| Crystal | System | Theory | Lowest Wiberg index between gold and an aqua ligand | Highest WBI among the Au–H2O bonds |
|---|---|---|---|---|
| aqueous [Au(H2O)4]³⁺ ion | singlet square-planar complex | ωB97M-V/SMD//B3LYP-D4 with no outer waters | 0.41 | 0.42 |